Crystal; Space group; Case; Method; Remark; Result
InAg3I6; P21, No. 4; -; r2SCAN+rVV10; -; V/N 37.2 Å³ per atom
ZnIrNb; P-62m, No. 189; (0001) slab; r²SCAN; -; E_surf 2.10 J/m2
FeMn5; Cmmm, No. 65; (010) slab; r²SCAN; -; work function 4.04 eV
Pd3AgS4; P42/m, No. 84; (110) slab; r²SCAN; -; E_surf 0.73 J/m2
antiperovskite Mg3SbN; -; neutral nitrogen-site vacancy (V_N); r²SCAN; -; total magnetic moment change ΔM upon vacancy formation 0.00 μ_B
Ru3Hf3SiAs2; P-62m, No. 189; -; r²SCAN; -; E_form -0.95 eV/atom
Zr7LaSr8O24; P-1, No. 2; (11-1) slab; r²SCAN; -; E_surf 1.12 J/m2
YSb3Te6; R-3m; -; HSE; -; "calculated Eg^dir 1.12 eV; calculated band gap including spin-orbit coupling 0.83 eV"
niobium tetratelluride; P4/ncc, No. 130; -; r2SCAN+rVV10; -; "shear modulus 25 GPa; Young's modulus 63 GPa"
MnZn35O36; P3m1, No. 156; -; r²SCAN; -; "shear modulus 41 GPa; Young's modulus 113 GPa"
NbTe5; Cmcm; -; r2SCAN+D4; -; "energy barrier for interlayer sliding 3.36 meV/Å^2; sliding barrier ΔE_slide (larger value if there are two inequivalent gaps) 3.36 meV/Å^2"
tetragonal barium tungstate; -; (001) slab; band alignment in G0W0 (on r2SCAN's bands); -; "EA (G0W0) 1.33 eV; CBM energy above the H⁺/H₂ redox level at pH 7 (G₀W₀) 2.69 eV; E(O2/H2O) − E_VBM (G0W0, pH 7) 3.38 eV; limiting overpotential available for splitting neutral water at the most stable facet from one-shot GW 2.69 eV"
Cu2SrGeSe4; Ama2, No. 40; (011) slab; r²SCAN; may be polar; E_surf 0.47 J/m2
HfZr5C4; C2/m; -; r²SCAN; -; V/N 15.5 Å³ per atom
Er2CI2; P-3m1, No. 164; -; r2SCAN+D4; -; V/N 26.4 Å³ per atom
Sc5C; C2/m, No. 12; -; r²SCAN; -; V/N 21.6 Å³ per atom
CrYGeO5; Pbam, No. 55; -; HSE; -; magnetization M 0.00 μB/atom
Be7HgSi8As4P12; P1; carriers: electrons; HSE06 with spin-orbit coupling where it matters, at 300 K; -; m*_DOS,e (HSE06) 0.55 m0
GeSiS3; P21/c; -; r2SCAN+rVV10; -; "volumetric mass density 2.82 g/cm3; ΔE vs. competing phases 26 meV atom⁻¹; atomization energy per atom 4.17 eV/atom"
La2SiO5; P21/c; -; DD-r2SCANH with spin-orbit coupling; -; smallest vertical gap relative to the band gap Eg, both from DD-r2SCANH 0.06 eV
InCu5Y12; Immm, No. 71; -; GGA-PBEsol; -; "shear modulus 25 GPa; Young's modulus 66 GPa"
Nb2ZrC3; P-3m1, No. 164; -; r²SCAN; -; 300 K resistivity of 8-nm-wide square nanowires calculated with the r²SCAN functional 42.2 μΩ-cm
TiHf7Zn16O32; C2/m, No. 12; -; r2SCANh; -; calculated energy gap 4.16 eV
MgCaS2; R-3m, No. 166; -; r²SCAN; -; "volumetric mass density 2.64 g/cm3; ΔE vs. competing phases 29 meV atom⁻¹; atomization energy per atom 4.46 eV/atom"